Relaxed structures from a DFT study of Sn on In's site near the interface of amorphous HfO2 on amorphous In3GaZn2O8

They can include metastable forms and reference structures, such as a clean host or a free molecule. Learned potentials proposed many of the starting structures, and made any amorphous part.

A periodic cell (Ga10Hf40In29O160SnZn20, charge +1), relaxed in HSE06:
260
Lattice="11 0 0 0 11 0 0 0 26.6804" pbc="T T T"
O 5.241 3.374 0.036
O 4.355 5.853 0.342
In 1.7 9.243 0.254
O 5.062 10.985 0.515
O 3.459 8.314 0.731
Ga 0.79 4.087 0.753
In 9.615 1.835 0.913
O 10.365 5.352 0.934
Zn 5.019 1.798 1.125
O 0.399 7.741 1.099
O 7.127 5.333 1.441
Zn 6.894 7.494 1.463
O 7.465 9.679 1.481
O 8.84 7.335 1.656
In 9.607 9.445 1.793
In 1.851 0.949 1.945
O 0.551 2.605 1.926
O 1.887 5.099 1.938
O 0.674 10.195 1.882
In 4.783 9.541 1.989
Zn 5.771 4.101 2.057
In 3.635 6.56 2.11
Zn 7.203 0.419 2.328
O 3.518 2.143 2.443
Sn 8.889 5.342 2.393
Ga 0.744 6.497 2.429
O 9.232 0.484 2.484
O 6.436 2.279 2.471
O 9.131 3.357 2.764
O 5.358 7.655 2.761
O 3.064 10.433 2.942
Zn 3.044 3.835 3.267
O 4.626 5.033 3.326
O 2.103 7.394 3.293
O 5.725 10.714 3.547
O 10.434 6.023 3.614
In 1.489 9.286 3.721
Zn 4.17 0.86 3.876
Zn 7.664 2.504 3.944
O 10.222 9.142 3.884
In 0.015 3.321 4.007
O 7.931 5.658 4.199
O 0.654 1.262 4.308
In 9.891 0.159 4.544
In 5.725 6.566 4.629
O 1.842 4.048 4.716
In 9.191 7.466 4.697
O 7.228 8.112 4.838
O 7.951 0.708 4.917
In 6.586 9.949 5.326
O 3.44 1.325 5.536
O 9.812 3.691 5.619
O 7.068 3.122 5.69
O 3.805 6.909 5.651
Ga 8.104 4.668 5.846
O 1.815 9.316 5.757
In 2.585 5.263 6.23
In 1.506 1.067 6.279
O 6.348 5.549 6.312
O 4.706 9.715 6.32
O 10.609 0.018 6.533
Ga 3.326 8.468 6.514
O 9.888 7.92 6.563
Ga 4.239 0.407 6.943
Zn 5.513 3.601 6.884
In 7.608 1.43 6.952
Zn 0.298 9.163 7.006
O 7.424 10.363 7.19
O 5.555 1.579 7.396
O 8.827 5.303 7.437
O 3.852 4.295 7.487
O 1.006 5.497 7.485
In 10.571 3.954 7.672
O 2.715 0.26 7.928
O 0.84 2.23 7.919
Ga 9.147 7.028 7.954
O 9.072 2.311 8.053
Zn 6.347 6.06 8.154
O 2.788 8.101 8.235
In 10.276 0.573 8.582
O 7.531 7.545 8.727
O 6.336 4.096 8.791
O 0.458 9.764 8.875
Zn 1.466 6.707 8.987
In 7.025 9.649 9.08
O 10.409 7.011 9.293
Zn 5.424 1.326 9.427
Zn 2.115 1.92 9.373
In 4.303 4.465 9.549
In 2.595 9.764 9.545
O 5.025 10.393 9.561
O 7.295 1.272 9.714
In 8.016 3.365 9.75
O 9.021 10.04 9.734
O 10.028 4.228 9.789
O 5.26 6.418 9.821
O 3.978 2.455 9.879
O 2.653 5.649 10.25
Ga 10.489 8.796 10.27
O 10.413 1.191 10.528
O 2.309 0.437 10.748
O 1.32 8.036 10.714
Ga 9.794 5.895 10.785
In 6.994 7.042 10.983
In 3.772 7.168 11.145
O 6.639 9.059 11.15
O 1.642 2.955 11.187
O 8.002 5.26 11.162
In 8.504 0.584 11.253
O 9.156 7.655 11.324
O 3.575 9.139 11.524
Ga 5.163 10.122 11.531
In 10.604 3.021 11.588
O 8.508 2.704 11.77
Zn 0.749 0.376 11.855
In 3.559 1.912 11.922
O 4.042 4.062 12.104
In 2.028 4.774 12.11
O 10.791 9.679 12.09
O 5.423 0.876 12.211
O 10.868 5.221 12.171
O 5.405 6.74 12.545
In 1.31 8.312 12.792
Zn 8.044 4.206 12.91
O 8.046 10.692 13.021
In 9.11 8.791 13.084
O 10.83 1.514 13.166
O 2.599 6.592 13.166
Ga 4.972 5.087 13.273
O 2.624 1.009 13.569
O 5.202 9.855 13.671
O 6.39 4.089 13.803
O 10.69 7.481 13.861
O 1.238 3.935 13.957
Zn 5.87 8.047 13.979
O 7.728 7.741 14.107
Hf 6.364 0.411 14.21
Zn 3.375 10.367 14.334
O 9.19 4.602 14.425
Hf 10.969 5.574 14.379
Zn 9.799 0.744 14.712
Hf 1.201 2.035 14.688
O 2.232 8.766 14.658
O 4.322 5.301 15.01
O 5.217 1.924 15.101
Hf 3.138 6.996 15.348
O 8.083 0.453 15.388
O 0.504 10.964 15.406
Zn 8.292 6.717 15.576
O 10.454 2.457 15.668
O 4.896 7.978 15.676
Hf 5.828 3.897 15.775
O 1.487 5.918 15.827
O 2.473 2.377 16.239
O 5.877 10.767 16.192
O 10.011 5.95 16.265
O 3.132 10.716 16.295
O 7.489 2.807 16.395
Hf 9.257 3.869 16.445
O 6.964 5.444 16.396
Hf 1.382 9.743 16.678
Hf 4.35 1.214 16.848
O 7.645 7.937 17.074
Hf 5.817 8.935 17.203
Hf 7.79 0.919 17.316
O 2.498 7.827 17.278
O 4.674 3.396 17.351
O 10.807 8.294 17.389
O 0.147 4.122 17.611
Hf 0.653 6.421 17.648
O 9.477 10.689 17.674
Hf 2.024 3.32 17.916
O 9.259 2.083 18.245
O 8.64 4.656 18.236
O 5.949 1.273 18.331
Hf 9.048 8.812 18.344
Hf 7.084 6.022 18.357
O 5.314 7.389 18.436
O 4.502 9.894 18.538
O 7.228 10.027 18.529
O 1.301 10.676 18.485
O 3.373 1.897 18.69
O 2.195 5.186 18.726
O 0.909 2.14 19.136
Hf 10.496 0.571 19.228
O 5.989 4.81 19.35
Hf 5.243 2.997 19.446
Hf 10.061 3.681 19.437
Hf 3.629 8.145 19.388
O 10.7 5.886 19.521
O 8.359 7.191 19.501
O 1.516 7.726 19.764
O 10.025 9.491 20.009
Hf 5.906 10.705 20.031
Hf 2.51 0.681 20.094
O 6.832 2.44 20.512
Hf 1.542 5.786 20.642
O 4.526 1.042 20.739
O 9.843 1.944 20.703
O 3.635 6.576 20.686
O 8.741 4.507 20.759
O 2.73 9.718 20.754
O 5.088 9.037 20.916
O 0.652 0.195 21.009
O 0.501 3.995 21.043
Hf 9.317 6.355 21.135
O 4.319 3.691 21.179
Hf 0.721 9.082 21.191
O 7.329 10.66 21.394
O 2.318 1.93 21.731
O 0.119 6.981 21.902
Hf 7.48 3.497 21.982
Hf 0.333 2.154 22.066
O 8.047 7.623 22.092
Hf 4.396 5.488 22.246
O 6.418 5.223 22.39
O 2.266 5.622 22.553
Hf 3.914 9.14 22.586
Hf 8.229 9.532 22.649
Hf 4.162 2.154 22.666
O 1.978 8.548 22.827
O 10.245 9.411 22.801
O 4.195 0.037 23.131
O 8.865 5.397 23.105
O 6.206 2.368 23.269
O 8.909 2.628 23.256
O 4.828 7.382 23.288
O 0.631 0.68 23.734
O 4.067 4.051 23.684
O 0.438 3.249 23.819
Hf 7.252 6.614 23.776
Hf 1.359 6.862 23.82
O 8.637 10.913 24.245
O 7.294 8.671 24.259
Hf 9.733 4.206 24.521
Hf 7.567 1.694 24.641
O 3.248 1.842 24.606
Hf 10.534 10.26 24.679
O 3.73 9.2 24.849
O 6.138 0.217 24.938
O 10.936 5.916 24.937
O 5.76 5.814 25.01
O 2.826 6.302 25.059
O 0.586 8.511 25.241
Hf 4.128 0.105 25.259
Hf 1.193 1.914 25.265
O 8.049 3.499 25.471
O 8.382 6.282 25.504
Hf 3.851 4.39 25.645
Hf 4.506 7.419 25.591
Hf 7.3 9.913 26.069
O 10.856 0.587 26.193
O 10.601 3.134 26.202
O 9.303 9.145 26.238
O 2.154 3.548 26.291
Zn 6.896 4.813 26.259
Hf 10.017 7.119 26.35
O 2.384 0.301 26.522
O 7.957 0.964 26.602
O 6.056 8.328 26.557

A periodic cell (Ga10Hf40In29O160SnZn20, charge +1), relaxed in HSE06:
260
Lattice="11 0 0 0 11 0 0 0 26.6804" pbc="T T T"
In 1.705 9.232 0.25
O 4.37 5.789 0.339
O 5.06 0.024 0.534
O 3.459 8.288 0.726
Ga 0.804 4.075 0.758
In 9.627 1.823 0.912
O 10.391 5.349 0.941
Zn 5.06 1.877 1.105
O 0.387 7.752 1.114
O 7.118 5.284 1.46
Zn 6.895 7.479 1.461
O 7.481 9.658 1.481
O 8.833 7.31 1.648
In 9.622 9.436 1.788
In 1.889 0.948 1.916
O 0.575 2.594 1.933
O 1.899 5.096 1.943
O 0.689 10.202 1.883
In 4.798 9.537 1.965
In 3.65 6.542 2.091
Zn 7.207 0.412 2.288
O 3.548 2.162 2.429
Zn 5.909 4.126 2.389
Sn 8.906 5.336 2.383
Ga 0.754 6.497 2.431
O 9.232 0.481 2.491
O 6.45 2.293 2.504
O 9.15 3.349 2.758
O 5.361 7.648 2.76
O 3.086 10.436 2.929
Zn 3.029 3.831 3.261
O 2.122 7.391 3.284
O 4.605 5.053 3.408
O 5.749 10.717 3.532
O 10.441 6.023 3.615
In 1.51 9.287 3.708
Zn 4.192 0.863 3.86
O 10.231 9.128 3.875
Zn 7.746 2.458 3.965
In 0.025 3.305 4.009
O 7.927 5.647 4.183
O 0.66 1.256 4.317
In 9.91 0.137 4.546
O 1.841 4.046 4.722
In 5.707 6.613 4.664
In 9.196 7.458 4.694
O 7.237 8.116 4.847
O 7.977 0.701 4.938
In 6.596 9.96 5.319
O 3.45 1.322 5.521
O 9.804 3.678 5.609
O 7.066 3.118 5.679
O 3.798 6.923 5.669
O 1.815 9.326 5.749
Ga 8.099 4.666 5.837
In 2.587 5.265 6.229
In 1.515 1.062 6.278
O 6.351 5.553 6.312
O 4.711 9.717 6.31
O 10.614 0.013 6.539
Ga 3.321 8.485 6.521
O 9.89 7.921 6.559
Ga 4.246 0.411 6.931
Zn 5.514 3.603 6.878
In 7.608 1.432 6.966
Zn 0.302 9.161 7.008
O 7.416 10.365 7.192
O 5.555 1.585 7.397
O 8.833 5.305 7.421
O 3.856 4.3 7.485
O 1.006 5.497 7.482
In 10.571 3.953 7.665
O 2.724 0.258 7.92
O 0.844 2.231 7.915
Ga 9.148 7.027 7.949
O 9.078 2.314 8.055
Zn 6.35 6.058 8.156
O 2.783 8.107 8.238
In 10.281 0.573 8.581
O 7.533 7.543 8.725
O 6.339 4.097 8.787
O 0.462 9.764 8.877
Zn 1.463 6.707 8.987
In 7.025 9.646 9.081
O 10.408 7.012 9.29
Zn 5.422 1.324 9.427
Zn 2.113 1.927 9.373
In 4.304 4.467 9.547
In 2.598 9.769 9.546
O 5.025 10.393 9.561
O 7.295 1.274 9.708
In 8.017 3.368 9.75
O 9.021 10.041 9.731
O 10.027 4.231 9.785
O 5.259 6.419 9.821
O 3.978 2.457 9.878
O 2.652 5.648 10.247
Ga 10.489 8.796 10.27
O 10.412 1.193 10.527
O 2.307 0.442 10.745
O 1.317 8.033 10.716
Ga 9.794 5.897 10.783
In 6.993 7.042 10.986
In 3.768 7.168 11.144
O 6.638 9.058 11.149
In 8.503 0.585 11.249
O 1.64 2.958 11.184
O 8.001 5.26 11.161
O 9.155 7.655 11.321
O 3.573 9.14 11.52
Ga 5.162 10.122 11.532
In 10.602 3.023 11.588
O 8.506 2.704 11.767
Zn 0.749 0.378 11.855
In 3.558 1.913 11.922
O 4.04 4.063 12.103
In 2.026 4.775 12.108
O 10.79 9.68 12.088
O 5.422 0.878 12.208
O 10.866 5.222 12.168
O 5.402 6.741 12.544
In 1.306 8.31 12.792
Zn 8.041 4.206 12.909
O 8.045 10.693 13.018
In 9.107 8.792 13.082
O 10.826 1.515 13.163
O 2.598 6.592 13.164
Ga 4.968 5.089 13.273
O 2.62 1.008 13.566
O 5.199 9.856 13.667
O 6.386 4.09 13.801
O 10.686 7.481 13.86
O 1.234 3.934 13.953
Zn 5.866 8.048 13.979
O 7.724 7.74 14.102
Hf 6.362 0.412 14.209
Zn 3.372 10.367 14.333
O 9.188 4.598 14.422
Hf 10.965 5.574 14.377
Zn 9.795 0.743 14.71
Hf 1.197 2.034 14.687
O 2.229 8.765 14.655
O 4.318 5.302 15.009
O 5.213 1.924 15.097
Hf 3.135 6.997 15.348
O 8.079 0.452 15.387
O 0.5 10.962 15.401
Zn 8.288 6.719 15.575
O 10.45 2.454 15.668
O 4.893 7.979 15.675
Hf 5.825 3.897 15.773
O 1.483 5.918 15.823
O 2.469 2.38 16.237
O 5.872 10.766 16.188
O 10.006 5.95 16.261
O 3.127 10.716 16.293
O 7.486 2.806 16.392
Hf 9.253 3.868 16.443
O 6.96 5.444 16.394
Hf 1.376 9.742 16.677
Hf 4.346 1.214 16.845
O 7.641 7.938 17.072
Hf 5.814 8.935 17.203
Hf 7.786 0.917 17.315
O 4.674 3.394 17.348
O 2.493 7.828 17.275
O 10.802 8.293 17.386
O 0.14 4.12 17.609
Hf 0.647 6.419 17.645
O 9.473 10.688 17.672
Hf 2.017 3.318 17.915
O 9.251 2.082 18.248
O 8.635 4.656 18.233
O 5.944 1.27 18.326
Hf 9.044 8.812 18.344
Hf 7.08 6.022 18.357
O 5.31 7.389 18.434
O 4.498 9.894 18.537
O 7.224 10.026 18.529
O 1.294 10.677 18.481
O 3.367 1.896 18.686
O 2.186 5.185 18.72
O 0.901 2.139 19.134
Hf 10.489 0.571 19.229
Hf 5.242 2.994 19.441
Hf 10.054 3.682 19.437
O 5.988 4.808 19.35
Hf 3.624 8.147 19.388
O 10.693 5.886 19.518
O 8.351 7.192 19.503
O 1.511 7.727 19.762
O 10.023 9.491 20.004
Hf 5.902 10.702 20.033
Hf 2.503 0.677 20.088
O 6.826 2.428 20.512
Hf 1.537 5.787 20.638
O 4.518 1.037 20.734
O 9.834 1.947 20.708
O 3.632 6.569 20.671
O 8.731 4.505 20.756
O 2.723 9.717 20.753
O 5.08 9.034 20.917
O 0.645 0.194 21.006
O 0.496 3.996 21.04
Hf 9.311 6.353 21.136
O 4.312 3.687 21.163
Hf 0.714 9.081 21.191
O 7.321 10.648 21.4
O 2.311 1.928 21.722
O 0.114 6.984 21.898
Hf 7.48 3.482 21.984
Hf 0.33 2.154 22.065
O 8.044 7.616 22.102
Hf 4.4 5.487 22.228
O 6.42 5.21 22.396
O 2.267 5.631 22.545
Hf 3.908 9.141 22.592
Hf 4.156 2.15 22.654
Hf 8.213 9.525 22.665
O 1.97 8.557 22.833
O 10.229 9.409 22.802
O 4.2 0.037 23.131
O 8.874 5.386 23.102
O 6.196 2.361 23.269
O 8.888 2.623 23.279
O 4.807 7.374 23.287
O 0.615 0.675 23.727
O 4.047 4.052 23.652
O 0.426 3.245 23.82
Hf 7.269 6.59 23.792
Hf 1.36 6.861 23.819
O 7.291 8.648 24.278
O 8.623 10.908 24.266
Hf 9.72 4.208 24.539
O 3.222 1.836 24.582
Hf 7.54 1.703 24.665
Hf 10.525 10.255 24.677
O 6.14 0.195 24.942
O 10.947 5.907 24.94
O 3.748 9.203 24.858
O 5.773 5.811 25.012
O 2.821 6.309 25.063
O 0.584 8.506 25.242
Hf 4.133 0.116 25.263
Hf 1.184 1.91 25.254
O 8.059 3.494 25.504
O 8.404 6.257 25.505
Hf 3.851 4.348 25.615
Hf 4.505 7.398 25.581
Hf 7.303 9.898 26.07
O 10.852 0.581 26.193
O 10.609 3.129 26.212
O 9.307 9.134 26.24
O 2.162 3.521 26.301
Zn 6.795 4.71 26.3
Hf 10.022 7.109 26.346
O 2.383 0.29 26.514
O 5.28 3.237 26.461
O 7.943 0.955 26.633
O 6.037 8.33 26.577

A periodic cell (Ga10Hf40In29O160SnZn20, net moment 1 μB), relaxed in HSE06:
260
Lattice="11 0 0 0 11 0 0 0 26.6804" pbc="T T T"
O 5.242 3.35 -0.003
O 4.345 5.838 0.331
In 1.699 9.237 0.259
O 5.062 10.976 0.499
Ga 0.778 4.086 0.75
O 3.465 8.307 0.715
In 9.602 1.835 0.915
O 10.343 5.335 0.905
Zn 5.018 1.794 1.12
O 0.414 7.709 1.077
O 7.115 5.327 1.431
Zn 6.891 7.493 1.456
O 7.454 9.675 1.47
O 8.84 7.327 1.622
In 9.601 9.436 1.795
O 0.535 2.599 1.907
O 1.882 5.094 1.933
O 0.67 10.177 1.872
In 1.83 0.945 1.973
In 4.776 9.541 1.992
Zn 5.79 4.09 2.099
In 3.639 6.55 2.105
Zn 7.205 0.4 2.361
O 3.514 2.14 2.432
Sn 8.884 5.336 2.382
Ga 0.752 6.497 2.436
O 9.226 0.472 2.475
O 6.427 2.266 2.471
O 5.361 7.651 2.747
O 9.118 3.348 2.751
O 3.063 10.429 2.943
Zn 3.037 3.828 3.269
O 4.62 5.029 3.33
O 2.114 7.393 3.291
O 10.432 6.009 3.602
O 5.723 10.703 3.552
In 1.492 9.282 3.745
Zn 4.177 0.866 3.868
Zn 7.673 2.501 3.942
O 10.225 9.127 3.881
In 0.005 3.327 4.008
O 7.923 5.651 4.19
O 0.665 1.264 4.29
In 9.9 0.15 4.54
In 5.724 6.564 4.631
O 1.84 4.042 4.724
In 9.193 7.462 4.708
O 7.953 0.706 4.913
O 7.223 8.101 4.854
In 6.593 9.943 5.338
O 3.45 1.335 5.53
O 9.808 3.707 5.63
O 7.065 3.124 5.686
O 3.814 6.907 5.668
Ga 8.101 4.673 5.848
O 1.831 9.298 5.784
In 2.584 5.263 6.229
In 1.509 1.1 6.273
O 6.346 5.543 6.319
O 4.716 9.716 6.347
O 10.623 0.033 6.539
Ga 3.342 8.461 6.539
O 9.888 7.931 6.577
Ga 4.243 0.416 6.934
In 7.616 1.436 6.939
Zn 5.511 3.605 6.877
Zn 0.302 9.174 7.008
O 7.439 10.37 7.204
O 5.561 1.583 7.406
O 3.845 4.283 7.491
O 8.817 5.311 7.453
O 1.01 5.508 7.495
In 10.569 3.966 7.675
O 2.724 0.288 7.935
O 0.84 2.245 7.929
Ga 9.148 7.036 7.962
O 9.066 2.317 8.067
Zn 6.361 6.063 8.155
O 2.825 8.099 8.275
In 10.281 0.578 8.582
O 7.533 7.553 8.746
O 6.336 4.099 8.801
O 0.473 9.767 8.888
Zn 1.471 6.715 8.989
In 7.03 9.664 9.09
O 10.411 7.016 9.305
Zn 5.423 1.33 9.421
Zn 2.126 1.928 9.369
In 4.305 4.47 9.54
In 2.612 9.786 9.541
O 5.016 10.397 9.583
O 7.289 1.264 9.738
O 9.03 10.04 9.749
In 8.015 3.362 9.751
O 10.029 4.234 9.801
O 5.263 6.424 9.822
O 3.984 2.462 9.895
O 2.658 5.647 10.259
Ga 10.499 8.798 10.275
O 10.417 1.195 10.532
O 1.327 8.027 10.729
O 2.316 0.447 10.757
Ga 9.796 5.9 10.792
In 6.997 7.05 10.98
In 3.769 7.187 11.118
O 1.644 2.96 11.198
O 8.003 5.267 11.173
O 6.641 9.067 11.165
In 8.513 0.584 11.261
O 9.16 7.658 11.334
Ga 5.162 10.129 11.541
In 10.606 3.027 11.585
O 3.571 9.147 11.554
O 8.512 2.707 11.778
Zn 0.752 0.379 11.852
In 3.561 1.917 11.93
O 4.038 4.059 12.128
In 2.031 4.78 12.116
O 10.799 9.682 12.1
O 5.425 0.881 12.233
O 10.872 5.229 12.181
O 5.394 6.747 12.543
In 1.317 8.317 12.8
Zn 8.047 4.213 12.911
O 8.057 10.698 13.035
In 9.114 8.793 13.089
O 10.833 1.516 13.167
O 2.586 6.59 13.196
Ga 4.973 5.096 13.277
O 2.627 1.012 13.579
O 5.207 9.857 13.684
O 6.394 4.101 13.809
O 10.693 7.491 13.876
O 1.239 3.938 13.967
Zn 5.869 8.046 13.975
O 7.727 7.745 14.111
Hf 6.366 0.415 14.212
Zn 3.378 10.368 14.335
O 9.195 4.608 14.428
Hf 10.976 5.582 14.382
Zn 9.796 0.742 14.705
Hf 1.2 2.038 14.687
O 2.232 8.772 14.671
O 4.325 5.303 15.018
O 5.22 1.929 15.106
Hf 3.138 6.994 15.349
O 8.084 0.46 15.395
O 0.5 10.962 15.407
Zn 8.296 6.716 15.575
O 10.451 2.452 15.67
O 4.896 7.979 15.677
Hf 5.828 3.901 15.778
O 1.491 5.918 15.837
O 2.472 2.378 16.24
O 5.876 10.771 16.195
O 10.014 5.955 16.268
O 3.132 10.72 16.297
O 7.49 2.813 16.398
Hf 9.261 3.87 16.442
O 6.962 5.45 16.396
Hf 1.383 9.744 16.675
Hf 4.35 1.217 16.849
O 7.646 7.941 17.072
Hf 5.818 8.937 17.201
Hf 7.79 0.923 17.319
O 2.501 7.83 17.284
O 4.67 3.399 17.352
O 10.807 8.297 17.388
O 0.149 4.12 17.609
Hf 0.655 6.426 17.654
O 9.476 10.691 17.673
Hf 2.027 3.321 17.915
O 9.259 2.085 18.245
O 8.641 4.658 18.23
O 5.948 1.277 18.331
Hf 9.048 8.815 18.342
Hf 7.087 6.025 18.356
O 5.316 7.392 18.436
O 4.503 9.895 18.535
O 7.228 10.029 18.527
O 1.301 10.677 18.482
O 3.372 1.896 18.689
O 2.196 5.187 18.725
O 0.91 2.14 19.131
Hf 10.498 0.572 19.227
O 5.986 4.814 19.341
Hf 5.243 3.001 19.449
Hf 10.062 3.681 19.435
Hf 3.626 8.146 19.384
O 10.699 5.883 19.517
O 8.362 7.193 19.498
O 1.511 7.724 19.756
O 10.023 9.494 20.005
Hf 5.904 10.704 20.03
Hf 2.51 0.682 20.094
O 6.834 2.45 20.51
Hf 1.54 5.785 20.642
O 4.526 1.044 20.735
O 9.845 1.944 20.7
O 8.735 4.506 20.744
O 3.632 6.578 20.68
O 2.729 9.716 20.744
O 5.089 9.039 20.913
O 0.652 0.193 21.006
O 0.498 3.995 21.038
Hf 9.316 6.35 21.136
O 4.31 3.694 21.17
Hf 0.719 9.081 21.189
O 7.332 10.66 21.384
O 2.314 1.932 21.726
O 0.118 6.979 21.894
Hf 7.485 3.503 21.987
Hf 0.33 2.152 22.073
O 8.049 7.618 22.084
Hf 4.393 5.491 22.246
O 6.413 5.224 22.381
O 2.262 5.624 22.547
Hf 3.913 9.139 22.587
Hf 8.232 9.529 22.641
Hf 4.16 2.157 22.666
O 1.978 8.548 22.817
O 10.248 9.407 22.791
O 4.183 0.04 23.122
O 8.856 5.382 23.086
O 8.913 2.623 23.248
O 6.203 2.368 23.256
O 4.829 7.379 23.275
O 0.626 0.68 23.727
O 4.062 4.052 23.673
O 0.438 3.251 23.812
Hf 7.248 6.612 23.775
Hf 1.355 6.865 23.823
O 7.294 8.67 24.244
O 8.638 10.911 24.227
Hf 9.729 4.204 24.523
Hf 7.564 1.686 24.633
O 3.248 1.847 24.6
Hf 10.53 10.255 24.68
O 3.739 9.195 24.833
O 6.134 0.211 24.919
O 10.931 5.914 24.922
O 5.756 5.808 24.999
O 2.823 6.301 25.044
O 0.587 8.509 25.23
Hf 4.121 0.104 25.257
Hf 1.187 1.906 25.27
O 8.036 3.498 25.452
O 8.384 6.267 25.481
Hf 3.846 4.375 25.64
Hf 4.502 7.413 25.591
Hf 7.293 9.912 26.065
O 10.848 0.579 26.184
O 10.592 3.121 26.183
O 9.296 9.139 26.221
O 2.14 3.551 26.28
Zn 6.871 4.789 26.26
Hf 10.01 7.115 26.346
O 2.377 0.299 26.505
O 6.066 8.31 26.531
O 7.954 0.96 26.58
